[DFT (LDA)] polar Pca2₁ phase of HfO₂ doped with N on 3.12% of anion sites and compensated by vacancies on 1.56% of O sites, (001) film at 0% biaxial strain, Hf32O61N2 cell, single domain, axis 1 the long one and 3 along the polarization as counted from fluorite (remark: not checked against measurements): elastic stiffness coefficient c44 (Voigt notation) = 91 GPa, elastic stiffness coefficient c55 (Voigt notation) = 96 GPa, elastic stiffness coefficient c66 (Voigt notation) = 133 GPa
[r2SCAN with half a core hole] amorphous Ga-Zn oxide (Ga:Zn = 5:1), O atom (neighbours Ga at 1.80 Å (which has 4 O), Ga at 1.83 Å (4 O), Zn at 2.03 Å (5 O)), defect-free, quenched sample 7, 1 eV broadening, energy scale calibrated to ZnO's measured peak (remark: such values missed their lab check; a learned potential made the glass): X-ray absorption onset E_onset at the O K edge (0.25 Mb criterion) = 532.65 eV, absorption-weighted mean photon energy ⟨E⟩ at the O K edge from 528 to 548 eV = 539.70 eV, O K-edge XANES peak energy (peak 1 of 2) = 534.8 eV, energy of the 2nd of 2 peaks in the O K-edge XANES = 538.4 eV
[HSE06 on r2SCAN+rVV10 geometries] layered hexagonal (held flat) AlN with Zn on 16.7% of the cation sites and Si on 16.7% of the cation sites, clamped to the wurtzite phase's (0001) plane at +2% biaxial strain, one quasi-random Al32Zn8Si8N48 cell (remark: this method missed its lab check): calculated band gap Eg (counting any defect levels) = 3.77 eV
[BEEF-vdW on rev-vdW-DF2 geometries] bare (0001) surface of θ-TaN ending in an Ta layer, ordered monolayer of the phosphonic acid C8H19O3P (R-PO(OH)2 → RPO3H* + ½ H2, R = octyl), 3.84 molecules per nm², 2 per cell (remark: this kind of calculation missed its lab check; such changes were mostly too negative; a head's P has sunk onto the metal, so it's no plain phosphonate; a packing that reacted further is lower, so the layer may not last; a proton has passed between the heads, so the equation gives their average form): work function change upon coating = -2.03 eV
[DFT (PBEsol)] Sc at the Mo(110)/Ru(0001) coincidence interface, one solute atom per 1.05 nm², matched at 15:16 surface cells, rotated by 24.7°, Ru strained by 3% and 0.9% (remark: not checked against measurements; an idealized interface, with no sites tried inside the Ru): segregation energy at the preferred site with respect to the substitutional position in bulk Mo (negative = exothermic) = -0.32 eV
[LAK on r2SCAN geometries] amorphous indium zinc oxide with an atomic In:Zn ratio of 2:1, O atom (bonded to 3 In and 1 Zn; 3.20 Å from the defect) at an O vacancy holding two H (charge 0; as two H on metals; the missing O was bonded to 4 In; nearest metals In at 1.7 Å, In at 2.4 Å, In at 2.4 Å, In at 2.8 Å and Zn at 3.7 Å) (remark: such values missed their lab check; a learned potential made the glass; includes a lasting rearrangement of the glass): C_Q(¹⁷O) = 1.54 MHz
[rev-vdW-DF2 with HSE06 band edges] Mg₃CdTe₄ (P4̄3m), Si on the Cd site, an ordered alloy, with the pure elements as reservoirs (remark: not checked against measurements): defect formation energy E^f for a mid-gap Fermi level = 2.19 eV, preferred defect charge q with the electron chemical potential at mid-gap = 0.00 e
[PBEsol on rescaled r2SCAN geometries] ScAl (Pm3̄m), bound Ar–vacancy pair, with the vacancy on the Sc site,, Ar next to 8 Al and 6 Sc, including the vacancy's formation, Ar taken from Ar gas, removed Sc referred to the pure element (remark: not checked against measurements): E_sol (no ZPE) = 4.82 eV, dissolution energy with r2SCAN zero-point correction = 4.84 eV
[RPBE-D3(0) on r2SCAN+rVV10 geometries] one N₂ molecule on free-standing trigonal-prismatic (1H) monolayer MoS₂ with a vacancy cluster of one Mo and all six surrounding S (remark: r2SCAN+rVV10 missed its lab check on the few such cases measured; the molecule can also react with the sheet): ΔE_ads in the physisorption well (negative when bound) = -0.142 eV
[DFT (r2SCAN)] 4H-carborundum, Ga on the Si site neighboring a C self-interstitial, in its lowest form at each charge (remark: not checked against measurements): relaxation volume in charge state 0 = 15.0 Å3, dE_f/dε for biaxial strain in the (001) plane, tension positive, q = 0 = -453 meV/%, rate of change of the formation energy with uniaxial-stress tensile strain along [100], q = 0, lowest value over orientations = -309 meV/%, rate of change of the formation energy with uniaxial-stress tensile strain along [100], q = 0, highest value over orientations = -117 meV/%
[PBE0-D3(BJ)/SMD//B3LYP-D4 with no outer waters and a literature proton hydration energy] protolytic equilibrium [B(C₃H₃O₄)(OH)₂(H₂O)] ⇌ H⁺ + [B(C₃H₂O₄)(OH)₂]⁻ + H₂O in aqueous medium, ligand, in any protonation state: malonate (remark: the same calculation in ωB97M-V/SMD missed its lab check; the method's mean absolute error on like measurements is 4.1 log units): pK_a at 25 °C = -5.1
[r2SCAN ΔSCF on r2SCAN+rVV10 geometries] O-covered Pt(111) (0.25 ML, fcc sites, 2×2), C atom (in C10H9Ru; bonded to H, 2 C and Ru; one of 9 alike) of the adsorbed product of the step RuCp2 → C10H9Ru* + H* (RuCp2 dissociates at a C-H bond of a ring), coverage 0.94 per nm² (remark: not checked against measurements; the program warned about the relaxation's electronic state; the product may have lower forms): EB(C 1s) + Φ(adsorbate-free surface) − EB(C 1s, C bonded to H, 2 C and Ru in RuCp2 gas) = 0.66 eV, initial-state part of the C 1s shift (relative to C bonded to H, 2 C and Ru in gaseous RuCp2, after adding the adsorbate-free surface's work function) = 2.59 eV, final-state (screening) part of the C 1s shift (relative to C bonded to H, 2 C and Ru in gaseous RuCp2, after adding the adsorbate-free surface's work function) = -1.93 eV